Computed values

## ordered NbW0.25Mo0.75 (space group P4/mmm)
r2SCAN results
average Bader charge of Nb: 0.60 e
average Bader charge of W: -0.73 e
average Bader charge of Mo: -0.56 e